Formula, Symmetry, System, Method, Result
BS, P-3m1, carriers: electrons, "PBEsol, with HSE06's band energies", "electron mobility from full matrix elements, along the best axis 230 cm²/(V s); electron mobility in the basal plane 230 cm²/(V s); electron mobility along c, where the crystal is tetragonal, trigonal or hexagonal 110 cm²/(V s); weighted electron mobility, the mobility times the density-of-states mass to the power 3/2 850 cm²/(V s); momentum relaxation time of electrons 48 fs; size of the Seebeck coefficient with 10¹⁸ electrons per cm³, by that model 560 μV/K"
BaAg2O2, I41/amd, carriers: electrons, "PBEsol, with HSE06's band energies", "electron mobility from full matrix elements, along the best axis 27 cm²/(V s); electron mobility in the basal plane, where the crystal is tetragonal, trigonal or hexagonal 8 cm²/(V s); electron mobility along c 27 cm²/(V s); weighted electron mobility, the mobility times the density-of-states mass to the power 3/2 21 cm²/(V s); momentum relaxation time of electrons 7 fs; size of the Seebeck coefficient with 10¹⁸ electrons per cm³, by that model 500 μV/K"